1. Pt3S2Te2Se2, two-dimensional (2D) nanosheet, in-plane ε_xx = ε_yy = +2%: r²SCAN ΔE vs. the undeformed cell 9.754 meV/atom, avg. in-plane σ_2D (tension > 0) 1.926 N/m
2. Co2Pt2Ni3Al7 (P4/mmm), +2% isotropic strain within the (001) plane: GGA-PBEsol net magnetization 0.05 μB/atom
3. CaFeSb2 (P4/nmm), under 1 GPa: GGA-PBEsol (remark: doubtful) magnetocrystalline anisotropy energy (MAE, easy axis positive) -0.063 meV/atom
4. PdSnTeSe3 (P21), -1% uniaxial strain along [010]: r²SCAN ΔE vs. the undeformed cell 0.529 meV/atom, axial stress under uniaxial loading (tensile positive) -0.659 GPa
5. Ba4Au2BiP (Pmmm): r²SCAN volume 33.3 Å³/atom
6. CsRb3P2I10 (Pmm2): GGA-PBEsol hole effective mass (harmonic mean over directions) 1.454 m_0
7. tetragonal calcium titanium oxide perovskite, sheared by +0.75% between the [100] and [001] axes: rigid-ion Morse (force field) ΔE vs. the undeformed cell -2.114 meV/atom, σ_shear 1.181 GPa
8. cinnabar cadmium telluride (P3_121), sheared by +3.6% between the [11-20] and [0001] axes: SCAN+rVV10 median ħω of optical transitions 3.548 eV, ΔE vs. the undeformed cell 2.437 meV/atom, σ_shear 0.667 GPa